At the r²SCAN level, RuAl [#221] (uniaxial strain εzz, z ⊥ (110), εxx = εyy = εxy = 0) (remark: run without spin, though a magnetic state lies lower at the highest stress) shows an elastic strain energy per atom under a tensile strain of 1.2% of 2.2 meV per atom, an elastic strain energy per atom under a tensile strain of 3% of 13.3 meV per atom, an elastic strain energy per atom under a tensile strain of 6% of 49.7 meV per atom, an elastic strain energy per atom under a tensile strain of 9% of 104.4 meV per atom, an elastic strain energy per atom under a tensile strain of 12% of 173.2 meV per atom and an elastic strain energy per atom under a tensile strain of 15% of 252.8 meV per atom. At the transition-state theory on HSE06-D3(BJ)//r²SCAN+rVV10 level, the reaction N-H* + MoF6 → N-MoF5* + HF on amorphous Si3N4 with 4.3 F and 4.3 NH per nm² (1.16 nm² cell, gas at 10 Pa) (remark: not checked against measurements; its edge-sharing tetrahedra may be unusually reactive; one patch of a glass that a learned potential made; the slab has a lower form; with estimated vibrations) shows an Arrhenius activation energy of the gaseous product's desorption step, 250 °C of 0.35 eV and a common logarithm of k_des in s⁻¹ for the volatile product at 250 °C of 12.8. At the rev-vdW-DF2 level, the reaction Co(acac)2* + H* → Co(acac)* + Hacac* on Co/Si-terminated CoSi(100) (Hacac: acetylacetone (enol), acac: acetylacetonate) (remark: this method missed its lab check; DFT didn't follow the whole path) shows a barrier height from the separately adsorbed reactants of 1.42 eV. At the r²SCAN+rVV10 level, Si_Sn in free-standing monolayer 1T-SnS2 (remark: not checked against measurements) shows a formation energy when neutral (from diamond-structure Si and α-Sn) of 0.04 eV. According to PBEsol + Boltzmann transport with a constant mean free path, Rb2LaNb2O7 [#63] (r2SCAN-optimized geometry, lattice parameters a > b > c) (remark: the same calculation in r2SCAN missed its lab check; the mean Hall coefficient's sign depends on the scattering that is assumed; may not be converged; so anisotropic that a polycrystal's value can lie far from the mean; numerically unsure, as it hardly conducts in one direction) has an ordinary RH (B ∥ a, B → 0, 295 K) of -11.3 ×10⁻¹⁰ m³/C, a weak-field ordinary Hall coefficient at 295 K with the magnetic field along the b axis of -6.96 ×10⁻¹⁰ m³/C, a low-field ordinary Hall coeff. (295 K, B ∥ c, n-type negative) of -7.35 ×10⁻¹⁰ m³/C and an orientation-averaged normal Hall coefficient at 295 K (low field, negative for n-type conduction) of -8.55 ×10⁻¹⁰ m³/C. At the HISS level, rhodium on the silicon site (Rh_{Si}) in zinc-blende Si0.5Ge0.5 [#216] (ordered alloy, total magnetic moment 0 μB for q = +1 and 1 μB for q = 0) (remark: the same atoms are lower as another defect; such values missed their lab check) shows a Franck–Condon relaxation energy in charge state +1 after a vertical transition from charge state 0 of 0.17 eV, a SHR in charge state +1, from the geometry of charge state 0 of 12, an accepting-mode phonon energy ħΩ for charge state +1, along the +1/0 configuration coordinate of 14 meV, a Franck–Condon relaxation energy in charge state 0 after a vertical transition from charge state +1 of 0.16 eV, a SHR in charge state 0, from the geometry of charge state +1 of 12 and an accepting-mode phonon energy ħΩ for charge state 0, along the +1/0 configuration coordinate of 13 meV. At the HISS level, an O-vacancy defect near the Hf0.5Zr0.5O2(100) (orthorhombic)/SiO2 (amorphous) interface (1.8 Å from interface 1 on the o-Hf0.5Zr0.5O2 side, site with 2 Hf and 1 Zr neighbours) (remark: one site in one model; the same calculation in HSE06 missed its lab check) shows an E(0/-2) − Ev, orthorhombic Hf0.5Zr0.5O2 of 5.91 eV. According to transition-state theory with Eckart tunneling on ωB97M-V//ωB97X-D3(BJ), the reaction of IrF6 with HCl to form IrClF5 and HF in the gas phase (remark: this method missed its lab check on rates; one step's saddle wasn't found in DFT; strong spin-orbit coupling is left out) has a high-pressure-limit log₁₀(reaction efficiency per collision) at 100 °C of -15.8, a high-pressure-limit log₁₀(reaction efficiency per collision) at 200 °C of -12.9, a high-pressure-limit log₁₀(reaction efficiency per collision) at 300 °C of -10.9 and a high-pressure-limit log₁₀(reaction efficiency per collision) at 400 °C of -9.6. According to r²SCAN+rVV10, the reaction Ge-O + HF → Ge-F + H-O of one molecule with one Ge-O bond in a-GeO2 (one representative site, d(Ge–O) = 1.75 Å, ∠Ge–O–Ge = 132°, attacked Ge bound to 4 O, leaving O to 2 Ge) (remark: a learned potential made the glass) has a change in zero-point energy on forming the prereaction complex from the gas-phase molecule and the empty glass of 0.07 eV. According to PBE0-D3(BJ)//ωB97X-D3(BJ), the gas-phase reaction e + NbCl5(NH3) → NH3⁺ + NbCl5 + 2e (remark: not checked against measurements) has a thermochemical onset at 0 K of 11.09 eV. At the GGA-PBEsol level, the Σ5 (310)[001] symmetric tilt grain boundary in fcc Ir (remark: not checked against measurements) shows a work of separation of 5.27 J/m². At the rev-vdW-DF2 level, the band of the bend of CH bonded to three Si (2 modes per cell) at the reacting site after the step PH3(g) → PH2* + H* (at the two atoms of one dimer (bare Si and bare C)) on silicon (001) (clean, 2x1 reconstruction) (in-plane cell area of 2.4 nm²) (remark: not checked against measurements; the product may have lower forms) shows an out-of-plane IR intensity per cell of 2.0 km/mol. According to r²SCAN, a near-interface oxygen vacancy with H and F added to it in the a-SiO2/a-InGaZnO4 stack (model 2) (3.2 Å into the a-InGaZnO4 from interface 1) (remark: one site in one model; not checked against measurements) has a binding energy (positive if bound) relative to a free H atom and a free F atom (Fermi level at the CBM of amorphous InGaZnO4) of 8.21 eV. At the r²SCAN+rVV10 level, a top Zr atom (originally bonded to 6 F) carrying 4 CF3COO (the surface has 4 F fewer) on ZrF4(100) in the β phase (surface area of 1.54 nm² per cell) (remark: a state may be metastable) shows an atomic charge of Zr from Bader analysis of 2.91 e, a net Bader charge of all ligands of -2.75 e, an outward displacement Δz of the zirconium atom of 0.19 Å, a shortest Zr–surface bond length of 2.11 Å and a number of surface bonds retained by the Zr atom of 5. According to harmonic transition-state theory on rev-vdW-DF2, the dissociation step B2* → 2B* on the Si-terminated t-MoSi2(112) surface (remark: this method missed its lab check on barriers; the surface itself rearranges; the barrier may be far too high, as the path may not begin at the reactant's lowest pose; only an estimate, as no saddle converged) has a log10(kf/s⁻¹) at 200 °C of 3.1, a log10(kf/s⁻¹) at 300 °C of 4.9 and a log10(kf/s⁻¹) at 400 °C of 6.1. At the rev-vdW-DF2//PBE0-D3(BJ) level, the gas-phase reaction SiH3CH3 → CH3 + SiH3 (remark: not checked against measurements) shows a ΔH_rxn at 298 K of 356.8 kJ/mol.